Computed values

formula, symmetry, system, functional, remark, result
W2Pt4Ni3 intermetallic, "C2/m, no. 12", uniaxial [100] strain of -1.2%, HISS, -, electronic DOS in a window of about ±0.2 eV centered on the Fermi energy 0.334 states/eV per atom
Fe5Co3 intermetallic, "I4/mmm, no. 139", -, DFT-HSE06, -, electronic DOS in a window of about ±0.2 eV centered on the Fermi energy 0.294 states/eV per atom; spin polarisation near the Fermi level -25.24 %; maximum atom-resolved spin moment 3.249 μ_B
V2Mn3CoGe2, R3m, -, DFT-r2SCAN, "doubtful: the average over energy may be far from the value at the Fermi level itself, and can even change the other way", electronic DOS in a window of about ±0.2 eV centered on the Fermi energy 0.098 states/eV per atom
GdCoPb5 intermetallic, "P4/mmm, no. 123", -, LDA+U, -, electronic DOS in a window of about ±0.2 eV centered on the Fermi energy 0.663 states/eV per atom; spin polarisation near the Fermi level -0.62 %; maximum atom-resolved spin moment 6.950 μ_B
Cr3In intermetallic, "Pm-3n, no. 223", -, AM05, -, electronic DOS in a window of about ±0.2 eV centered on the Fermi energy 0.858 states/eV per atom
CCrN2Nb2, "I4/mmm, no. 139", -, optB88-vdW, -, electronic DOS in a window of about ±0.2 eV centered on the Fermi energy 0.415 states/eV per atom; spin polarisation near the Fermi level 2.93 %; maximum atom-resolved spin moment 1.757 μ_B
titanium molybdenum nitride (TiMoN2), "P63/mmc, no. 194", +1.5% shear deformation between [1-100] and [0001], vdW-DF-cx, -, electronic DOS in a window of about ±0.2 eV centered on the Fermi energy 0.433 states/eV per atom
CCu3S4, "I-42m, no. 121", uniaxial [001] strain of +1%, DFT (LDA), "doubtful: the average over energy may be far from the value at the Fermi level itself, and can even change the other way", electronic DOS in a window of about ±0.2 eV centered on the Fermi energy 0.631 states/eV per atom
Cu6AlSn intermetallic, "P-6m2, no. 187", keeping the Cu6InSn lattice, LAK, -, electronic DOS in a window of about ±0.2 eV centered on the Fermi energy 0.314 states/eV per atom
PdCo2Pt5Ni2 intermetallic, "P2/m, no. 10", uniaxial [100] strain of -1%, DFT-PBEsol, -, electronic DOS in a window of about ±0.2 eV centered on the Fermi energy 1.181 states/eV per atom; spin polarisation near the Fermi level -45.72 %; maximum atom-resolved spin moment 1.922 μ_B; strain energy per atom 1.355 meV per atom; uniaxial stress (tension positive) -3.087 GPa
aluminum bismuth sulfide (AlBiS), "Cmc21, no. 36", (001)-plane biaxial strain: -3%, vdW-DF, -, electronic DOS in a window of about ±0.2 eV centered on the Fermi energy 0.147 states/eV per atom; mean in-plane stress σ∥ (positive = tensile) -2.741 GPa
C3P2Ti5, "R-3m, no. 166", -, DFT-PBEsol, -, electronic DOS in a window of about ±0.2 eV centered on the Fermi energy 0.535 states/eV per atom
Co4PtRh3 intermetallic, "R3m, no. 160", 2.5 GPa, DFT-r2SCAN, -, electronic DOS in a window of about ±0.2 eV centered on the Fermi energy 1.093 states/eV per atom; spin polarisation near the Fermi level -40.96 %; maximum atom-resolved spin moment 2.112 μ_B
V6PtAl intermetallic, "Pm-3, no. 200", -, BLYP, -, electronic DOS in a window of about ±0.2 eV centered on the Fermi energy 1.421 states/eV per atom
AgCu intermetallic, "P21/m, no. 11", "+1.5% strain along the [001] axis, no transverse cell relaxation", TM, -, electronic DOS in a window of about ±0.2 eV centered on the Fermi energy 0.316 states/eV per atom
RuCo4Al5, Cmmm, -, DFT-r2SCAN, -, electronic DOS in a window of about ±0.2 eV centered on the Fermi energy 0.245 states/eV per atom